DFT results

r²SCAN predicts that a (100)-oriented surface of pyrite-type zinc dioxide (top layer O, then Zn) has an E − E_VBM of occupied surface states of 0.24 eV and a direction-averaged surface stress (tensile positive) of 2.6 N/m.